First-principles data

We ran r²SCAN on dysprosium rhodium germanide (DyRhGe) (Pnma) and found that its enthalpy of formation is -1.07 eV/atom.
We ran r²SCAN on calcium gold aluminum germanide (Ca2Au4Al3Ge) (P-4m2) and found that its enthalpy of formation is -0.62 eV/atom.
When intermetallic Ba5IrAg2 (C2/c) is calculated with r²SCAN, the enthalpy of formation is -0.20 eV/atom.
When cesium uranium plutonium selenide (Cs3UPu2Se6) (C2/m) is calculated with r2SCAN+rVV10, the enthalpy of formation is -1.77 eV/atom.
We ran r²SCAN on intermetallic CoNiAl2 (P4/mmm) and found that its enthalpy of formation is -0.62 eV/atom.
When intermetallic Ba2RhIrZn6 (R-3m) is calculated with r²SCAN, the enthalpy of formation is -0.40 eV/atom.
We ran r2SCAN+rVV10 on C16H12Cl2F2N2 (P21/c) and found that its enthalpy of formation is -0.13 eV/atom.
We ran r2SCAN+rVV10 on rubidium thallium protactinium iodide (Rb2TlPaI8) (P-1) and found that its enthalpy of formation is -1.19 eV/atom.